First-principles data

compound & space group & case & functional & result \\
\hline
Ti2TaNbNi2Al10 & I4/mmm & - & PBEsol & bulk modulus 131 GPa \\
Zr$_{2}$PdLi$_{3}$Al$_{2}$ & P3m1 & lattice parameters set to Zr$_{2}$PdCu$_{3}$Al$_{2}$ values & r2SCAN & density of states within about 0.2 eV of the Fermi level 0.632 states/eV per atom \\